First-principles data

non-crystalline In–Ga–Zn oxide with [In]:[Ga]:[Zn] = 1:4:1, Ga atom (bonded to 4 O; to 5 O without the defect; 3.85 Å from the defect) at an O vacancy (charge +2; the missing O was bonded to 2 Ga and 2 Zn; nearest metals Ga at 2.0 Å, Zn at 2.4 Å, Ga at 2.8 Å, Zn at 2.9 Å and Zn at 3.3 Å)
functional: r²SCAN
remark: such values missed their lab check; a learned potential made the glass
⁷¹Ga quadrupolar coupling constant C_Q: 18.5 MHz
ηQ: 0.59

non-crystalline In-Ga oxide of metal composition In:Ga = 1:5, Ga atom (bonded to 4 O at 1.82 to 1.90 Å) (the 2nd highest in coupling of 3 such), quenched structure 8, no defects
functional: LAK on r2SCAN geometries
remark: such values missed their lab check; a learned potential made the glass
⁷¹Ga quadrupolar coupling constant C_Q: 20.0 MHz

non-crystalline Ga-Zn oxide of metal composition Ga:Zn = 2:1, Ga atom (bonded to 4 O; 3.51 Å from the defect) at an O vacancy holding one H (charge +1; as H on metal; the missing O was bonded to 3 Ga; nearest metals Ga at 1.6 Å, Ga at 2.7 Å, Ga at 3.2 Å, Ga at 3.4 Å and Zn at 3.4 Å)
functional: r²SCAN
remark: such values missed their lab check; a learned potential made the glass
⁷¹Ga quadrupolar coupling constant C_Q: -23.6 MHz
ηQ: 0.25